Simulation summary

We ran GGA-PBEsol on a (010) film of SrNiF4 (~7 Å thick, indexed on the ordered crystal's axes, outermost F replaced by H) and found that its vertical height h between the lowest and highest atoms is 5.514 Å and its nearest-neighbour separation between a substitutional atom and the host film is 1.560 Å. When neutral H at an interstitial site in Ba4SbS2 in #11 (vs. pure elements, 28 atoms/cell) is calculated with HSE (remark: doubtful: it includes the strain energy of another functional's geometry), the E_form is -1.3 eV. We ran MS1 on a (100)-oriented surface of ZrS (zirconium monosulfide) in #129 (d_slab = 5.4 Å) (remark: doubtful: the cell's symmetry or starting geometry may have kept it from a lower structure) and found that its average DOS within approximately ±0.2 eV of the Fermi level is 0.940 states/eV per atom. When a neutral Sr-site vacancy in Sr2CaPt6PdB2 in #2 (simulation box of 36 atoms) is calculated with GGA-PBEsol, the average DOS within approximately ±0.4 eV of the Fermi level is 0.302 states/eV per atom.